r2SCAN+rVV10 gives manganese incorporated on the titanium sublattice in K₂TiSnO₆ (space group #99) (1 in 4) a largest spin moment on one atom of 0.774 μB.
DFT (LDA) gives In₂AlNP₂ (010) (space group #44) (9.8 Å film) an electron affinity of 4.62 eV.
r2SCAN+D4 gives a neutral vacancy on the nitrogen sublattice (site 4 of 4) in InAl₂N₃ (space group #146) (24-atom cell, from the pure elements) a formation energy of 6.35 eV.
WC predicts that Cu₂SiSeTe₂ (100) (space group #36) (12.2 Å film) (remark: doubtful: it includes the strain energy of another functional's geometry) has a surface energy of 0.28 J/m².
DFT (r2SCAN) predicts that Lu substituting for Y in YRuAl11 (space group C2/m) (1 in 4) has a substitution energy of 0.41 eV.
hybrid DFT (HSE06) gives Te substituting for Se in LiInSe2 (space group I41/amd) (1 in 16) a calculated widest gap near the Fermi level of 0.913 eV and a calculated gap between filled and empty levels of 0.913 eV. In the lab, undoped LiInSe2 (Pna21) shows a band gap of 2.85 eV.
DFT (r2SCAN) gives Mn₃N (11-20) (space group #187) (7.7 Å film) (remark: doubtful) a density of states within about 0.2 eV of the Fermi level of 0.401 states/eV per atom, a spin polarisation near the Fermi level of 50.96 % and a largest spin moment on one atom of 4.186 μB.
DFT-PBEsol gives neutral hafnium on the iridium site in HfIrAl₅ (space group #123) (56-atom cell, from the pure elements) a formation energy of 4.71 eV.
r2SCAN+D3(BJ) gives ordered Hf₀.₆Zr₀.₄S₁.₂Te₀.₈ (space group #8) a formation energy of -1.51 eV per atom.
DFT (r2SCAN) predicts that Ta₆RhPt₅ (001) (space group #71) (11.8 Å film) has a density of states within about 0.2 eV of the Fermi level of 0.797 states/eV per atom.
DFT-PBEsol gives Ba₂Cu₄Zn₅ (001) (space group #12) (18.7 Å film) a surface energy of 0.84 J/m².
DFT (r2SCAN) gives germanium incorporated on the phosphorus sublattice (site 4 of 5) in In₅GaP₅As (space group #156) (1 in 20) a substitution energy of 1.55 eV.
hybrid DFT (HSE06) predicts that Sr₂Cu (101) (space group #140) (10.3 Å film) (remark: doubtful: it includes the strain energy of another functional's geometry) has a surface energy of 0.37 J/m².
DFT-PBEsol predicts that a neutral vacancy on the zinc sublattice in Sc₄AgZn₂Al (space group #166) (32-atom cell) has a density of states within about 0.4 eV of the Fermi level of 0.864 states/eV per atom.
PET-OMat-S (machine-learned potential) gives TaCoRu (space group #74) a shear modulus (Hill average) of 88.12 GPa, a Young's modulus (Hill average) of 236.2 GPa, a highest zone-centre vibration of the computed cell of 335.2 cm⁻¹, a Poisson's ratio (Hill average) of 0.340, a longitudinal speed of sound in a polycrystal of 5.221 km/s and a transverse speed of sound in a polycrystal of 2.568 km/s.
DFT-PBEsol predicts that Ti₄W (010) (space group #11) (9.1 Å film) has a density of states within about 0.2 eV of the Fermi level of 1.622 states/eV per atom.